DFT results

Ag3(SeO4)F (#215) | DFT-r2SCAN | electrons per atom (filled shells, Ag 4d) 9.9 | band centre from the valence band top (filled shells, Ag 4d) -1.30 eV | electrons per atom (filled shells, Se 4p) 1.4 | band centre from the valence band top (filled shells, Se 4p) -6.99 eV | electrons per atom (filled shells, O 2p) 4.9 | band centre from the valence band top (filled shells, O 2p) -4.11 eV
C11H19Cl2FeN2PS (#2) | r2SCAN+rVV10 | mean Bader charge (N) -1.49 e | mean Bader charge (H) 0.07 e | mean Bader charge (Fe) 1.24 e | mean Bader charge (C) 0.02 e | mean Bader charge (P) 2.53 e | mean Bader charge (S) -0.90 e